Calculated properties

Compound, System, Theory, Theoretical band gap [eV]
GaS, sheet, PBE, 2.55